DFT results

r2SCAN + Landauer transport gives Mn at the Σ11 (113)[1-10] symmetric tilt grain boundary in fcc Cu (substituting for Cu, 4.72 solute atoms per nm²) (remark: this method missed its lab check on pure metals' clean boundaries; what a magnetic solute adds depends strongly on the functional; may not be converged) a RA_↑ of 0.151 fΩ m² and a spin-down resistance-area product of 0.772 fΩ m².